According to DFT (PBEsol), the band of the Si-H stretch of SiH bonded to three Si (one mode per cell) at the reacting site after the step GeH4(g) → GeH3* + H* (at two neighbouring top atoms (bare Si and bare Si)) on otherwise H-terminated Si(111) (cell area 1.2 nm²) (remark: not checked against measurements; the product may have lower forms; rough, from few k-points) has an in-plane infrared intensity I$_{x}$ + I$_{y}$ per cell of 100 km/mol. At the r²SCAN+rVV10 level, the band of the wag of SiH2 bonded to two O (mixed with the Si-O stretch of OH bonded to Si; one mode per cell) at the reacting site after the step O-SiH3* + H2O → O-SiH2(OH)* + H2 (earlier: SiH3(NiPr2) binds at O-H and loses NiPr2 as HNiPr2) on (101)-oriented alpha-cristobalite SiO$_{2}$ with 4.9 Q3 Si-OH surface sites per nm² (cell area 1.6 nm²) (remark: not checked against measurements; the product may have lower forms) shows an absolute IR intensity A per cell (E-field perpendicular to the surface) of 8.2 km/mol.